Calculated properties

Q: What does transition-state theory on HSE06-D3(BJ)//r2SCAN+rVV10 give for the reaction O-H* + MoCp2H2 → O-MoH(C5H5)2* + H2 (MoCp2H2 = bis(cyclopentadienyl)dihydridomolybdenum) at a full inhibitor layer of (dimethylamino)trimethylsilane (bound by SiMe3(NMe2) + H* → SiC3H9* + C2H7N; 2.8 per nm²) on amorphous SiO2 with 4.1 OH per nm² (1.45 nm² cell, gas at 10 Pa) (remark: not checked against measurements; from a constrained structure, not a true saddle; one patch of a glass that a learned potential made; the slab has a lower form; with estimated vibrations)?
A: The log10 of the rate constant of the reaction from the adsorbed state in s⁻¹ (250 °C) is -24.0.

Q: What does transition-state theory on optB88-vdW//r2SCAN+rVV10 give for the reaction [C2F3O2]* + Ru(EtCp)2 → EtCp* + [C2F3O2]Ru(EtCp) (Ru(EtCp)2 = bis(ethylcyclopentadienyl)ruthenium) at a full inhibitor layer of CF3COOH (bound by CF3COOH + NH2* → C2O2F3* + NH3; 3.4 per nm²), less one molecule per cell, on NH$_2$/NH-terminated amorphous Si$_3$N$_4$ (4.3 NH$_2$/nm², 4.3 NH/nm²) (1.16 nm² cell, gas at 10 Pa) (remark: not checked against measurements; from a constrained structure, not a true saddle; its edge-sharing tetrahedra may be unusually reactive; one patch of a glass that a learned potential made; the slab has a lower form; with estimated vibrations)?
A: The log10 of the rate constant of the reaction from the adsorbed state in s⁻¹ (250 °C) is -33.3.